DFT results

r2SCAN+rVV10 predicts that neutral V(S) in monoclinic PdSeS (P21/c) (24-atom cell, from the pure elements) (remark: doubtful: it includes the strain energy of another functional's geometry) has an E_form of 2.31 eV.
PET-OMAD-S (machine-learned potential) gives the (11-20) surface of SiGe (R-3m) (5.9 Å film, hydrogen-capped) a surface energy referenced to the bulk and molecular H2 of 0.214 J m-2.
PBEsol predicts that the (10-10) surface plane of hexagonal LaScO3 (lanthanum scandate) (P63/mmc) (6.5 Å film) has a γ_surf of 0.71 J m-2.
r2SCAN predicts that the (010) surface plane of orthorhombic Ta2O5 (tantalum pentoxide) (Cmmm) (19.5 Å film) (remark: doubtful: it includes the strain energy of another functional's geometry) has a γ_surf of 0.79 J m-2.